DFT results

YRh4Ga2Al (R-3m), (0001) facet, terminated by a half layer of Y over Rh by DFT-r2SCAN → surface energy per unit area 1.5 J/m²
Al3O3N (Pnma), (100) facet, terminated by a half layer of AlON over Al2O2, AlON and Al2O2 by DFT-r2SCAN → surface energy per unit area 2.6 J/m²
Cr (Pm-3n), (110) surface, ending in half a plane of Cr over Cr by DFT-r2SCAN → surface energy per unit area 4.0 J/m² [measured: Cr (bcc, Im-3m): mean surface energy = 2.32 J/m² (value for 0 K)]
Ba2YInS5 (Cmc21), (100) facet, terminated by Ba2YInS5 over Ba2YInS5 by r2SCAN+rVV10 → surface energy per unit area 1.0 J/m²
FeSi-type ZrSb, (110) facet, terminated by Sb over ZrSb by DFT-r2SCAN → surface energy per unit area 1.2 J/m²
T-yttrium niobate, (112) facet, terminated by O over 2 O by DFT-r2SCAN → surface energy per unit area 1.2 J/m²
C14H28Cu2O20 (P-1), (010) facet, terminated by HO (out of H2O) over H (out of H2O) and H by r2SCAN+rVV10 → surface energy per unit area 0.3 J/m²
SbSiSe3 (R-3), (10-14) facet, terminated by Se over Se, Sb and Si by r2SCAN+rVV10 → surface energy per unit area 0.3 J/m²
SrLa2Ta2N6 (I4/mmm), (001) facet, terminated by a half layer of Sr over 2 N by DFT-r2SCAN (remark: The ionisation energy lies outside the usual range, so it may be wrong) → surface energy per unit area 1.1 J/m²
cesium tetrabromomanganate(II) (Cs2MnBr4) (Pnma), (100) facet, terminated by Cs over Br and Cs by r2SCAN+U+rVV10 → surface energy per unit area 0.2 J/m²
KBiP2S6 (P21), (10-1) surface, ending in S over 2 S by DFT-r2SCAN → surface energy per unit area 0.1 J/m²
As2TeSe2 (C2/m), (201) facet, terminated by Se over Se and AsTe by r2SCAN+rVV10 → surface energy per unit area 0.2 J/m²
Pb2PdBr6 (P21/c), (111) surface, ending in Br over Br and Br by r2SCAN+rVV10 → surface energy per unit area 0.2 J/m²
BiFeO4 (I41md), (110) facet, terminated by 2 O over BiFe by DFT-r2SCAN → surface energy per unit area 0.7 J/m²
NpAsSe (P21/m), (001) facet, terminated by Se over Np by DFT-r2SCAN → surface energy per unit area 0.5 J/m²
Pd5S2 (C2/c), (110) facet, terminated by S over Pd by DFT-r2SCAN → surface energy per unit area 0.8 J/m²
antimony trisulfide (Sb2S3) (P21/m), (011) facet, terminated by S over S and S by r2SCAN+rVV10 → surface energy per unit area 0.3 J/m²
MnB4O7 (Cmcm), (010) surface, ending in O over 2 B, Mn, 4 O and 2 O by r2SCAN+U → surface energy per unit area 0.8 J/m²
Fe2VGa (Fm-3m), (100) facet, terminated by a half layer of Fe over VGa by DFT-r2SCAN → surface energy per unit area 2.5 J/m²
SrP3 (C2/m), (100) surface, ending in P over 2 P by DFT-r2SCAN → surface energy per unit area 0.7 J/m²
Pd2ZrIn (Fm-3m), (110) facet, terminated by Pd2ZrIn over Pd2ZrIn by DFT-r2SCAN → surface energy per unit area 1.4 J/m²
Ca2MoO4 (Pbca), (010) facet, terminated by O over Ca by r2SCAN+U → surface energy per unit area 1.1 J/m²
RhIn3 (P42/mnm), (111) facet, terminated by a half layer of In over In by DFT-r2SCAN → surface energy per unit area 0.8 J/m²
calcium pentafluoroaluminate (CaAlF5) (P21/c), (001) facet, terminated by F over F and Al by DFT-r2SCAN → surface energy per unit area 0.5 J/m²
Hf2ZrC3 (P-3m1), (10-12) surface, ending in Hf2ZrC3 over Hf2ZrC3 by DFT-r2SCAN → surface energy per unit area 1.8 J/m²
Ba2Sn (Pnma), (100) facet, terminated by Ba over Ba and 2 Sn by DFT-r2SCAN → surface energy per unit area 0.5 J/m²
LaCoZn2 (Cmcm), (100) facet, terminated by LaCoZn2 over LaCoZn2 by DFT-r2SCAN → surface energy per unit area 1.2 J/m²
Sr2SiS4 (P21/m), (011) facet, terminated by SrS over S by DFT-r2SCAN → surface energy per unit area 0.3 J/m²
GdAl (Pbcm), (100) surface, ending in Gd over Al by DFT-r2SCAN → surface energy per unit area 1.3 J/m²
La4B4Br5 (C2/m), (10-1) facet, terminated by Br over LaBr2 by r2SCAN+rVV10 → surface energy per unit area 0.3 J/m²
BaLa2PtO5 (P4/mbm), (100) facet, terminated by La over 2 O by DFT-r2SCAN → surface energy per unit area 1.4 J/m²
In3SbS6 (P21/m), (001) facet, terminated by S over In, S and In by r2SCAN+rVV10 → surface energy per unit area 0.5 J/m²